Computed values

| formula | symmetry | case | theory | remark | B0 [GPa] |
|---|---|---|---|---|---|
| ScPd₆Te | P4/mmm, #123 | - | PET-OMat-S (machine-learned potential) | - | 134 |
| W2VO6 | P42/mnm | - | r2SCAN | - | 267 |
| RbVN2 | Fd-3m | on the lattice of CsVN2 | PET-MAD-S 1.6 (machine-learned potential) | - | 99 |
| MnZn3Te2Se2 | Cmm2 | on the lattice of MnNi3Te2Se2 | SevenNet-l3i5 (machine-learned potential) | - | 42 |
| RuFeCoGa | P-42m | - | PBEsol | - | 226 |
| Mo₂RuNiSi₂ | Ima2, #46 | - | MACE-MPA-0 (machine-learned potential) | - | 204 |
| BaAl2Fe2O7 | P63/m | at 4.5 GPa | PBEsol | - | 163 |
| CrS | P6₃/mmc, #194 | - | PET-OMat-S (machine-learned potential) | not the ground state | 68 |
| Cs₃NbO₄ | I4̄2m, #121 | - | PBEsol | - | 29 |
| Ta₂Pd₃Au₄ | C2/m, #12 | - | PET-MAD-S 1.6 (machine-learned potential) | - | 177 |
| CuPbF₆ | P3̄, #147 | - | SevenNet-0 (machine-learned potential) | doubtful: it relaxed to a cell whose proportions differ from the given one's by over 8% | 15 |
| Sc₄C₃P | R3̄m, #166 | - | PET-OMat-S (machine-learned potential) | - | 124 |
| Co₄Au₅ | I4/mmm, #139 | - | EAM (force field) | doubtful: it relaxed to a cell whose proportions differ from the given one's by over 8% | 178 |
| Ga₃AsBi₂ | P4/mmm, #123 | - | PBEsol | - | 59 |
| ordered In₀.₂₅Ga₀.₇₅N | Pmm2, #25 | - | GFN1-xTB (tight binding) | - | 93 |
| CaLa₂ZrO₆ | R3, #146 | - | MACE-MPA-0+D3(BJ) (machine-learned potential) | - | 110 |
| Rb₂MgZn₂S₄ | C2/m, #12 | - | SevenNet-0 (machine-learned potential) | - | 30 |
| TiAg₂Al | Fm3̄m, #225 | using the TiCu₂Al cell parameters | HISS | - | 302 |
| ZrGa₁₂ | Fm3̄m, #225 | - | HSE06 | - | 59 |
| LuZrN₂ | P4/mmm, #123 | - | PBEsol | - | 230 |
| Mo₃Co₂Cu₃ | P6̄2m, #189 | - | MACE-MPA-0 (machine-learned potential) | - | 168 |
| VMo₃ | Fm3̄m, #225 | 5 GPa | SevenNet-0 (machine-learned potential) | - | 282 |
| Ca₂LiZn₃Al₄ | P4̄m2, #115 | - | MACE-MPA-0 (machine-learned potential) | - | 49 |
| InPS₃Se | P1, #1 | - | r2SCAN | - | 22 |